First-principles data

* Y₂Ba₂O₄IBr (space group #99): HSE06 computed smallest direct gap 4.085 eV
* Ag₉NTe₃ (space group #221): PBEsol volume 20.1 Å³/atom
* WPdS₂Se₂ (space group #12): r²SCAN+rVV10 density of states within about 0.2 eV of the Fermi level 0.521 states/eV per atom
* Cu₃BrI₂ (space group #44): r2SCAN lowest optical phonon at the zone centre (negative if imaginary) 41.28 cm⁻¹
* AgGdOSe (space group #129): PBEsol volume 17.9 Å³/atom
* PbGaMo₄C₂ (space group #187): AM05 density of states within about 0.2 eV of the Fermi level 0.621 states/eV per atom
* Hg₃Mg₃Se₅Te (space group #156): PBEsol formation energy -0.66 eV/atom
* C10H10Cl2HgN6O2 (space group P-1), at 4.5 GPa: rVV10 computed band gap 1.78 eV
* ScSi₂ (space group #63): HSE06 (remark: doubtful: it includes the strain energy of another functional's geometry) formation energy -0.52 eV/atom
* Cu₅RhPt₄ (space group #12): PBEsol formation energy -0.08 eV/atom
* Cu₃PdSr₄ (space group #25): BEEF-vdW volume 29.2 Å³/atom
* SnIn₇Pt₄Rh₂ (space group #6), uniaxially strained by -1.6% along [100]: r2SCAN density of states within about 0.4 eV of the Fermi level 0.451 states/eV per atom, energy relative to the unstrained cell 0.562 meV/atom, uniaxial stress, positive in tension -0.453 GPa
* NiRuMo₂Si₂ (space group #160): r2SCAN density of states within about 0.4 eV of the Fermi level 0.618 states/eV per atom, spin polarisation near the Fermi level 42.02 %, largest spin moment on one atom 1.142 μB
* Ga₅FeLu (space group #123): OFR2 (remark: doubtful: it includes the strain energy of another functional's geometry) formation energy -0.38 eV/atom
* Co₄Mn₂GeSb (space group #123): PBEsol+DMFT largest lasting moment of a d shell in the paramagnet 3.511 μB, largest instantaneous moment of a d shell 3.660 μB
* MnCo3Ga2 (space group P-3m1): r2SCAN volume 11.6 Å³/atom
* Zr₄CoN₅ (space group #87), FM ordering: PBEsol formation energy -1.48 eV/atom
* Al₂GaIn₂N₅ (space group #119): PET-OMAD-S (machine-learned potential) shear modulus (Hill average) 76.14 GPa, Young's modulus (Hill average) 197.9 GPa, elastic constant C11 293.8 GPa, elastic constant C12 66.21 GPa, elastic constant C13 134.8 GPa, elastic constant C33 219.8 GPa
* UCs₂O₂Cl₄ (space group #12), +2.25% equibiaxial strain in (001), other strain components zero: HSE06 computed smallest direct gap 4.214 eV
* In₂Cu₃ (space group #70): r2SCAN volume 16.5 Å³/atom
* Fe₂Te (space group #12): PET-OMat-S (machine-learned potential) volume 16.9 Å³/atom
* InOBr (space group #59): PET-OMAD-S+D3(BJ) (machine-learned potential) volume 20.3 Å³/atom
* ThNa₂Sb₂ (space group #164): PBEsol electron effective mass 0.50 m_e
* Mg₃Hg₄Se₂Te₅ (space group #160): r2SCAN computed band gap 0.00 eV
* PbH3F (space group Pnma): HSE06+D3 electron effective mass 0.54 m_e
* SnZrTiSe₆ (space group #149): rev-vdW-DF2 formation energy -0.88 eV/atom
* In4AlN4As (space group R3m), -1.2% uniaxial strain along [0001]: r2SCAN volume 16.5 Å³/atom
* NiPtTi₂Si₂ (space group #160), uniaxially strained by +2.4% along [112̄0]: PBEsol onset of strong absorption (10 per μm) 1.456 eV, reflectance at 589 nm 58.06 %, refractive index at 589 nm 5.430, extinction coefficient at 589 nm 3.232, refractive index at 193 nm 1.702, extinction coefficient at 193 nm 2.547
* Al₄CdSb₄Se (space group #160), +2.4% strain along [112̄0], no Poisson relaxation: PBEsol computed smallest direct gap 0.629 eV
* YAgF₄ (space group #123): PET-MAD-S 1.6+D3(BJ) (machine-learned potential) elastic constant C44 27.60 GPa, Poisson's ratio (Hill average) 0.312, longitudinal speed of sound in a polycrystal 5.112 km/s, transverse speed of sound in a polycrystal 2.671 km/s, elastic Debye temperature 369.3 K
* Ba2CdH6 (space group I4/mmm): r2SCAN electron effective mass 0.47 m_e
* Fe₈Ru (space group #139): PBEsol (remark: doubtful) volume 10.6 Å³/atom